Simulation summary

| compound | space group | system | functional | remark | result |
|---|---|---|---|---|---|
| N on O's site in amorphous In-Ga-Zn oxide (In:Ga:Zn = 10:1:1) | - | charge 0, with N bonded to Ga at 1.90 Å, In at 2.06 Å, In at 2.19 Å | r2SCAN | a learned potential made the glass | net atomic charge of that N from Bader analysis -1.15 e |
| bilayer of H-MoSTe (Te-Mo-S from the bottom) on WSe2 in AbA AcA stacking | - | sites lettered from the bottom, anions in capitals, strained to a common lattice | rev-vdW-DF2 | not checked against measurements | electrostatic potential of the top vacuum region relative to the bottom one -1397.0 mV |
| AlN(10-10), with one OH on each top Al and one H on each top N, after adsorbing 6.5 HF per nm² | - | 0.93 nm² cell | r²SCAN+rVV10 | a rebuilt layer, which a real surface needn't reach; the starting surface has a lower form | mean Bader charge of lifted surface N bonded to 1 H from the added atoms, before modification -2.09 e; average Bader atomic charge after the modification, for lifted surface N bonded to 1 of the added H -1.21 e; d_avg of uncleaved nitrogen–aluminum back bonds before the surface is modified (surface N subsequently raised and coordinated by 1 added H) 1.896 angstrom; average post-modification N–Al bond distance over the unbroken backbonds of lifted surface N coordinated to 1 added H 1.906 angstrom |
| zinc-blende InP | F-43m | interstitial H, charge +1, C3v symmetry, local vibrational mode: the 2nd highest of 4 found about its light atoms, a bend or wag of H across its bond to P, 2-fold degenerate | r2SCAN | further local modes may be missing | proportion of the vibrational mode's kinetic energy localised on the hydrogen of the defect 0.73; squared amplitude of the normalized mass-weighted eigenvector on a P atom 1.42 Å from the defect H 0.20 |
| CH₂CCHC/Ru(10-15) | - | - | rev-vdW-DF2 | - | net Bader charge of the adsorbate -0.89 e; work function shift on adsorption at 1 adsorbate per 1.35 nm² -0.11 eV; highest harmonic vibrational frequency of the adsorbate 3104 1/cm |
| Si-O cleavage in Si(OH)₃-OPO(OH)₂ (cluster model of PSG, etchant: OH⁻, solvent: water) | - | 3 further explicit waters, etchant at 1 mol/L, associative path | r²SCAN-D4/SMD//B3LYP-D4 | this method missed its lab check | effective activation Gibbs energy at 25 °C (maximum rise above the lowest preceding minimum, reactants included) 46.5 kJ/mol; common logarithm of the transition-state theory (TST) rate per bond per second in 1 molar etchant at 25 °C 4.6 |
| H:Ge(001)-2×1 with one B atom paired with the first atom in its dimer | - | reaction H* + H* → H2(g) (recombinative desorption) at neighbouring atoms of two dimers in one row (Ge-H and Ge-H), no H on B, 2.56 nm² cell | transition-state theory on HSE06-D3(BJ)//r²SCAN+rVV10 with a ωB97M-V cluster correction | r2SCAN+rVV10 missed its lab check on barriers | log10 of the rate constant in s⁻¹ at 300 °C -5.4; log10 of the rate constant in s⁻¹ at 400 °C -2.6; log10 of the rate constant in s⁻¹ at 500 °C -0.6 |
| bare (111) face of copper | - | reaction AlEt3 → C6H14Al* + H* (by C-H scission; AlEt3 = triethylaluminium), 0.88 nm² cell | rev-vdW-DF2//r²SCAN+rVV10 | r2SCAN+rVV10 missed its lab check on barriers; crowded by its periodic images | reaction barrier from the adsorbed state 0.94 eV; transition-state energy relative to the separated reactants -0.08 eV |